Simulation summary

When an O atom (bonded to 1 Hf at 2.05 Å and 2 In at 2.10 to 2.13 Å; at the interface) in a stack of HfO<sub>2</sub>/InAs(001) stack (In-terminated substrate) is calculated with PBEsol ΔSCF on HSE06 geometries (remark: atoms' shifts narrowly missed their lab check; one small model of the interface), the O 1s XPS peak shift towards higher binding energy from the average position inside the amorphous HfO<sub>2</sub> is -0.46 eV, the initial-state contribution to the O 1s core-level shift relative to the mean line inside the amorphous HfO<sub>2</sub> is 0.12 eV and the electronic relaxation contribution to the O 1s BE shift from the average over interior oxygen atoms of the amorphous HfO<sub>2</sub> is -0.58 eV. When an O atom (neighbours Ga at 1.82 Å (which has 4 O), Zn at 1.94 Å (4 O), In at 2.13 Å (4 O); 2.93 Å from the defect) at an O vacancy holding one H (charge -1; as H on metal; the missing O was bonded to 1 In and 2 Ga; nearest metals Ga at 1.6 Å, In at 2.1 Å, Ga at 2.5 Å, Zn at 3.4 Å and In at 3.5 Å) in InGaZnO<sub>4</sub> in a low-density amorphous state at 5.53 g/cm³ is calculated with LAK ΔSCF on r2SCAN geometries (remark: not checked against measurements; a learned potential made the glass; metals trap two of the electrons, and in HSE06 such forms are almost never as stable as charge +1; includes a lasting rearrangement of the glass; without the cell's charged background, about 0.2 eV higher per unit of positive charge), the XPS chemical shift ΔE<sub>b</sub> of the O 1s level relative to its mean in the defect-free film is 0.07 eV.